{"formula": "bond-breaking step that turns adsorbed AlClI into adsorbed AlI plus chlorine adatom on Al/Ir-terminated IrAl(110)", "xc": "harmonic transition-state theory on RPBE//rev-vdW-DF2", "lg(k_fwd/s⁻¹) at 200 °C": 3.4, "lg(k_fwd/s⁻¹) at 300 °C": 4.9, "lg(k_fwd/s⁻¹) at 400 °C": 6.0, "common logarithm of the rate constant of the back reaction in s⁻¹ per site, at 300 °C and unit coverages": 7.6}